DFT results

[r²SCAN+rVV10] ordered SiSe0.5S0.5 (P2_1/m, monoclinic): G = 28 GPa, modulus of elasticity = 68 GPa
[DFT-r2SCAN] Li2Ni2Si (R-3m, rhombohedral): net magnetization = 0.00 Bohr magnetons per atom